First-principles data

Crystal	Space group	Case	Method	Remark	EA [eV]
hexagonal PtS₂	P6₃mc	two-dimensional structure, 2-layer slab	sX-LDA	doubtful	5.08
monoclinic BiSbSe₂Te	P2₁/m	two-dimensional structure, layer count 1	TM	-	4.60